- trigonal ZrSn3S6Se2 [No. 156]: DD-r2SCANH calculated maximum bandgap in the neighbourhood of the Fermi energy 1.431 eV, calculated energy gap between occupied and unoccupied states 1.431 eV
- (010) monoclinic Hf3WC4 surface [No. 12], 6.4 Å thin film: r2SCAN near-Fermi-level density of states (DOS, window half-width ≈ 0.2 eV) 0.366 states/eV per atom
- (11-20) rhombohedral Co4PtNi2 surface [No. 160], 6.4 Å thin film: PBEsol (remark: doubtful: the cell isn't fully relaxed) near-Fermi-level density of states (DOS, window half-width ≈ 0.2 eV) 1.195 states/eV per atom, electron spin polarization in an energy window around E_F -73.76 %, maximum local spin moment 1.980 Bohr magnetons
- monoclinic LaY3Hf2Zr2O14 [No. 12]: PBE0 calculated energy band gap 5.64 eV